Calculated properties

diamond cubic Si, vanadium interstitial, lowest-energy state along the hop path; r²SCAN (remark: this method missed its lab check); elastic dipole P at charge +2, Fermi level at the valence band maximum, with P<sub>ij</sub> = P δ<sub>ij</sub> (positive for expansion of the host): 4.6 eV
α-quartz SiO2(0001) with 9.7 geminal silanols per nm², reacted F2 (split into FHO (with OH from the slab, with no bond to the surface) and F (on Si)), coverage 0.70 per nm²; r²SCAN on r²SCAN+rVV10 geometries (remark: other products may be lower); vacuum-level shift upon adsorption (vs. the adsorbate-free surface): 0.11 eV
bare Au(111), ordered monolayer of the thiol C10H5F17S (R-SH → RS* + ½ H2, R = 1H,1H,2H,2H-perfluorodecyl); r²SCAN+rVV10 on rev-vdW-DF2 geometries (remark: not checked against measurements; without the metal adatoms that real thiolates bind; without the herringbone reconstruction; a small difference, which magnifies errors); differential reaction energy per molecule from 2.29 to 2.75 molecules/nm² (negative = favorable): -1.4 eV; differential reaction energy per molecule from 2.75 to 3.43 molecules/nm² (negative = favorable): -1.1 eV
H transfer to the surface, AlH<sub>3</sub>(N(CH<sub>3</sub>)<sub>3</sub>)* → AlH<sub>2</sub>(N(CH<sub>3</sub>)<sub>3</sub>)* + H*, on Ru(0001); rev-vdW-DF2 (remark: this method puts whole depositions too far uphill); ΔE of reaction with adsorbates at infinite separation: -0.02 eV
SiCl2 adsorbed on bare NiSi(010), in the setting Pnma, whose b is the shortest axis, coverage 0.89 per nm², intact; r²SCAN+rVV10 (remark: the thin slab distorts; the surface is metastable, as it has a lower form; at best metastable, as a reacted form is lower in r2SCAN+rVV10); E<sub>def</sub>,surf: 0.21 eV; deformation energy of the adsorbate: 0.06 eV; interaction energy of the deformed adsorbate and surface: -3.52 eV; E<sub>c</sub>^nl contribution to E<sub>ads</sub>: -0.35 eV; zero-point energy change upon adsorption (ΔZPE): 0.05 eV; highest-frequency harmonic mode of the adsorbate: 560 cm⁻¹
clean GaP(110), recoil ejection of P from the surface, P sitting 0.01 Å below the top atom, 3-fold coordinated to substrate Ga, one run after a 8.15 eV kick straight out along the normal, lateral cell area 1.25 nm², 0 K; r²SCAN molecular dynamics; outward normal displacement of P at t = 88.89 fs: 3.50 angstrom
GeSi3 (P-4m2), N on Ge's site, an ordered alloy; r²SCAN (remark: may be far off, from a poor partition); Bader charge of the N atom in charge state +1: -2.16 e; Bader charge of the N atom in charge state 0: -2.27 e; Bader charge of the N atom in charge state -1: -2.29 e
acid ionization [AsCl(OH)<sub>2</sub>](aq) ⇌ H⁺(aq) + [AsOCl(OH)]⁻(aq); r²SCAN-D4/SMD//B3LYP-D4 with no outer waters and a literature proton hydration energy (remark: the same calculation in ωB97M-V/SMD missed its lab check; the method's mean absolute error on like measurements is 4.0 log units); −log K<sub>a</sub> at 25 °C: 7.9
gas-phase ion-pair formation e⁻ + SiF(NMe2)2 → SiF(NMe2)⁺ + NMe2⁻ + e⁻; r²SCAN-D4//ωB97X-D3(BJ) (remark: not checked against measurements); thermochemical threshold at 0 K: 10.14 eV
amorphous mixed oxide of indium, gallium and zinc in the atomic proportions 1:3:6, Ga atom (neighbours O at 1.78, 1.82 and 1.84 Å; nearest metal Ga at 2.62 Å; 5.09 Å from the defect) at an O vacancy (charge +1; the missing O was bonded to 1 Ga and 3 Zn; nearest metals Zn at 2.1 Å, Zn at 2.2 Å, Zn at 2.5 Å, Ga at 2.5 Å and Ga at 3.1 Å); HSE06 on r²SCAN geometries (remark: not checked against measurements; a learned potential made the glass; this method's Ga and In couplings were 30 to 70% too small in two measured radicals; the isotropic part lacks core polarization; this form is never the stable one in HSE06); A<sub>iso</sub>(⁶⁹Ga): 699 MHz; ⁶⁹Ga hyperfine tensor principal component with the smallest absolute value: 631 MHz; intermediate-magnitude principal value of the ⁶⁹Ga hyperfine tensor: 635 MHz; largest-magnitude principal component of the gallium-69 hyperfine interaction: 831 MHz
TiO<sub>2</sub> (α-PbO<sub>2</sub> prototype, 16 f.u.) with 1 Ca-for-Ti and 2 Ta-for-Ti substitutions, most stable configuration found, fully relaxed cell; HSE06 on r²SCAN+rVV10 geometries (remark: the same calculation in r2SCAN+rVV10 missed its lab check; the rutile cell can't hold a distortion that may lower it; these methods wrongly put other TiO2 phases below rutile; the α-PbO2-type cell's phonons weren't tested); energy relative to rutile: -26.5 meV per formula unit
reduced-density amorphous InGaZnO<sub>4</sub> (ρ = 4.75 g cm⁻³), Ga atom (bonded to 4 O; 2.82 Å from the defect) at an O vacancy (charge +2; the missing O was bonded to 2 In and 1 Ga; nearest metals Ga at 2.0 Å, In at 2.4 Å, Zn at 2.8 Å, Ga at 2.8 Å and In at 2.8 Å); r²SCAN (remark: such values missed their lab check; a learned potential made the glass; includes a lasting rearrangement of the glass); ⁷¹Ga C_Q: 8.2 MHz; η (EFG): 0.71
bare Mo(110), bis(cyclopentadienyl)dihydridomolybdenum adsorbed on a full inhibitor layer of bis(dimethylamino)dimethylsilane (bound by SiMe2(NMe2)2 → SiC6H17N2* + ½ H2; 2.0 per nm²), less one molecule per cell,, 1.54 nm² cell; transition-state theory on optB88-vdW//r²SCAN+rVV10 (remark: not checked against measurements; with estimated vibrations); E<sub>a</sub>(molecular desorption, 250 °C) in the Arrhenius rate law: 2.25 eV; log10[k<sub>des</sub>,mol (s⁻¹)] at 150 °C: -8.4; log10[k<sub>des</sub>,mol (s⁻¹)] at 250 °C: -3.2; log10[k<sub>des</sub>,mol (s⁻¹)] at 350 °C: 0.3
wurtzite ZnO (P63mc), interstitial O, charge +1, spin 1/2, about C1 symmetry, nucleus: O with 4 Zn at 1.93 to 1.99 Å, 2.7 Å from the atom with the most spin; PBEsol on HSE06 geometries; isotropic hyperfine interaction with the oxygen-17 nucleus: -3.26 MHz; ¹⁷O dipolar hyperfine coupling T (A∥ = a<sub>iso</sub> + 2T): -4.02 MHz; e²qQ/h for ¹⁷O: -1.11 MHz; ∫(ρ↑ − ρ↓) dV over the atom's Voronoi cell: 0.023 electrons
a 2-atom Pt cluster on graphene, unreacted with the surface; r²SCAN+rVV10 (remark: this method missed its lab check); energy of the heaped or upright form less the flat-lying form: -0.29 eV
first transition state in the aqueous cleavage of the Si-O bond of Si(OH)3-OPO(OH)2 (a cluster model of phosphosilicate glass) by HF2⁻, 3 further explicit waters, etchant at 1 mol/L, associative path; at this point: Si-F forms and 2 H transfers; B3LYP-D4/C-PCM; internuclear distance of the scissile Si–O bond to the leaving group: 1.659 angstrom; imaginary frequency magnitude: 193 cm⁻¹; Si-F distance (forming bond): 2.230 angstrom; attack angle relative to the bond to the leaving group: 84 degrees
decomposition of surface-bound CHCO to surface-bound CHC and oxygen adatom on Rh(111); r²SCAN+rVV10//rev-vdW-DF2 (remark: the same calculation in rev-vdW-DF2 missed its lab check; the slab's lower magnetic state isn't used); transition-state energy relative to the adsorbed reactant: 1.81 eV
a Si dangling bond (backed by two Ge and one O) near the interface of HfO2/SiO2 on Si0.75Ge0.25(001) strained to Si, 0.4 Å into the Si0.75Ge0.25 from interface 4, the lower (001) face of Si0.75Ge0.25 against SiO2, total charge 0, reaction: among the atoms of Si• + H2S, a step that breaks Hf-S and forms Si-S and Hf-H; RPBE (remark: one path at one site in one model; not checked against measurements); reaction energy ΔE<sub>r</sub> (E<sub>FS</sub> − E<sub>IS</sub>): 0.33 eV
biaxially strained (−3.0%) clean Si(001)-(2×1), reaction S (adatom) + Si (top layer) → S (top layer) + Si (adatom) (an adatom's exchange into the top layer), 2.22 nm² simulation cell; RPBE//r²SCAN+rVV10 (remark: not checked against measurements); reaction energy: 0.61 eV; reaction energy to the product at the most stable site found: 0.43 eV
(Lu, Nb) co-doped monoclinic ZrO<sub>2</sub> (P21/c) with 3.12% Lu and 3.12% Nb on the cation sites, zero pressure, one Zr<sub>30</sub>LuNbO<sub>64</sub> SQS; r²SCAN+rVV10; average QTAIM atomic charge of Lu: 2.21 e; average QTAIM atomic charge of Zr: 2.68 e; average QTAIM atomic charge of Nb: 2.88 e; average QTAIM atomic charge of O: -1.34 e
clean TiN(100) surface, reaction RuCp2 → C10H9Ru* + H* (by C-H scission, with the H going to the surface's N; RuCp2 = bis(cyclopentadienyl)ruthenium) at a full inhibitor layer of butanal (bound by butanal → C4H7O* + ½ H2; 5.6 per nm²), A = 1.78 nm², P = 10 Pa; transition-state theory on optB88-vdW//r²SCAN+rVV10 (remark: not checked against measurements; a spectator ligand has slipped on or left its metal; an unconfirmed saddle; the inhibitors move aside, over an unknown barrier; with estimated vibrations); Arrhenius activation energy for reaction from the adsorbed state (250 °C): 3.42 eV; log10 of the surface reaction rate constant relative to the adsorbed state, k in s⁻¹, T = 250 °C: -20.2; log10 of the reverse rate constant in s⁻¹ at 250 °C: 11.9; log10 of the forward rate per site in s⁻¹ at 250 °C, ignoring the reverse reaction: -26.0
adsorbed CH<sub>4</sub> on the Si<sub>0.5</sub>Ge<sub>0.5</sub>(100)-2×1 surface with singly H-terminated dimers (one H per dimer atom), molecular adsorbate, areal density 0.82 nm⁻²; RPA@PBEsol//r²SCAN+rVV10 (remark: not checked against measurements; one random arrangement of the alloy); binding energy to the surface (negative if bound): -0.11 eV
gas-phase dissociative ionization e⁻ + GeH3(NMe2) → GeH2(NMe2)⁺ + H + 2 e⁻; CCSD(T)//ωB97X-D3(BJ) (remark: not checked against measurements); thermochemical threshold at 0 K: 9.77 eV
perovskite-structured NdInO<sub>3</sub>, Pnma (No. 62), zero-stress lattice, pseudocubic setting a ≤ b ≤ c, mechanically clamped single domain at 0 K; r²SCAN+rVV10 with PBEsol's Born charges and ε∞ (remark: not checked against measurements); ε<sub>r</sub> along a between E = −1 and +1 MV/cm: 23.5; electric-field-induced polarisation in the a direction at 1 MV/cm: 2.00 μC/cm2; ESD at 1 MV/cm along a: 0.99 J/cm³